Q: What does HSE06 give for the Y(Zr)-Cl(O) associate in monoclinic zirconia (space group P2_1/c, No. 14) (charge +1, spin 1/2, on the O site with 3 Zr at a mean 2.09 Å, about C1 symmetry, nucleus: Zr with 6 O at 2.04 to 2.23 Å and 1 Cl at 2.57 Å, 4.92 Å from the atom with the most spin) (remark: this charge is never the stable one; the isotropic part lacks core polarization)?
A: The b(⁹¹Zr) (axial hf coupling, A∥ = a + 2b) is -3.45 MHz.